Simulation summary

With r2SCAN meta-GGA, we obtain for intermetallic Au6In (R-3, #148) a ρ × λ (worst axis) of 9.75 ×10⁻¹⁶ Ω m².